DFT results

Task: estimate the DFT-LDA result for NiCoFe$_{2}$B$_{2}$ in Fmm2, No. 42 ((001) in-plane biaxial strain of +2.25%).
Answer: cell volume per atom 8 Å³ per atom